Q: What does r2SCAN give for Fe4CoGa2 (R-3m)?
A: The enthalpy of formation is -0.10 eV per atom.

Task: estimate the rev-vdW-DF2 result for ZrTe2S (P2_1/m).
Answer: enthalpy of formation -0.92 eV per atom

Q: What does r2SCAN give for ZrNi2B2 (I4/mmm)?
A: The enthalpy of formation is -0.67 eV per atom.

Task: estimate the r2SCAN result for NaAg2SbO4 (P4_122).
Answer: enthalpy of formation -1.15 eV per atom

Task: estimate the r2SCAN result for ScMnOs (Imma).
Answer: enthalpy of formation -0.40 eV per atom

Task: estimate the PBEsol result for Y5Ni2 (C2/c).
Answer: enthalpy of formation -0.26 eV per atom

Task: estimate the r2SCAN result for Tb2PtCu (Pmc2_1).
Answer: enthalpy of formation -0.86 eV per atom

Task: estimate the r2SCAN result for Ca2Pt6B (Fm-3m).
Answer: enthalpy of formation -0.82 eV per atom

Q: What does r2SCAN give for LiAg3In (P2_1/m)?
A: The enthalpy of formation is -0.17 eV per atom.

Task: estimate the r²SCAN+rVV10 result for Ba2SeS (R-3m).
Answer: enthalpy of formation -2.42 eV per atom

Q: What does rev-vdW-DF2 give for As3TeSe2 (P-3m1)?
A: The enthalpy of formation is -0.07 eV per atom.

Task: estimate the r2SCAN result for bcc sulfur(VI) fluoride.
Answer: enthalpy of formation -1.91 eV per atom